Computed values

Formula; Space group; Method; Formation energy per atom [eV per atom]; measured
CsBF4; No. 129; DFT (PBE); -3.02; CsBF4 (Pnma): formation enthalpy -1887.8 kJ/mol, or -3.261 eV/atom (298 K)